Simulation summary

formula	symmetry	case	theory	remark	E_surf [J/m2]
Sc3Rh2Pt	P4/mmm	(101) surface, 9.1 Å film	HSE06 hybrid DFT	doubtful: it includes the strain energy of another functional's geometry	1.89